Simulation summary

We ran r2SCAN on Ca3Ga3Rh (C2/m, #12) and found that its B_0 is 51 GPa.
When Cd2SbTe (P-6m2, #187) is calculated with G0W0@r2SCAN, the G0W0 quasiparticle lifetime of electrons 2 eV above the Fermi level is 9.3 fs, the G0W0 electron inelastic scattering length at 2 eV is 8.4 nm, the G0W0 electron inelastic scattering length at 5 eV is 2.6 nm, the τ_h at 2 eV (G₀W₀) is 3.4 fs and the inelastic mean free path (IMFP) of 2 eV holes from G₀W₀ is 2.4 nm.
We ran r2SCAN on O9SrTi4 (Pmmn, #59) and found that its crystallographic density D_x is 4.05 g/cm3, its decomposition energy ΔE_d (compound minus competing phases) is 35 meV per atom and its cohesive energy E_c is 6.63 eV atom⁻¹.
We ran Meep, on r2SCAN on Ir2OSc6 (P21/c, #14) and found that its photomask dense-line image contrast is 94.1 % and its mask's best-focus shift between two pitches is 9.5 nm.